With DFT-r2SCAN, we obtain for a neutral C vacancy in Hf2TiNb4C5 [C2/m] (C-rich) an E_form of 1.97 eV.

Calculations on Th2TiC2Se2 [I4/mmm, no. 139] with DFT-r2SCAN yield a shear modulus of 68 GPa and a Young's modulus E of 170 GPa.